With HSE06 hybrid DFT, we obtain for an oxygen vacancy adjacent to a germanium substitutional on lanthanum (V_{O}–Ge_{La}) in hexagonal La2O3 (charge 0, spin 1/2, on the O site with 4 La at a mean 2.39 Å, about Cs symmetry, nucleus: Ge with 2 O at 1.91 Å, part of the defect and with the most spin) (remark: this charge is never the stable one; the isotropic part lacks core polarization) an isotropic ⁷³Ge hyperfine constant of 0.57 MHz and a ⁷³Ge anisotropic hf coupling A_aniso (A∥ = A_iso + 2A_aniso) of -24.5 MHz.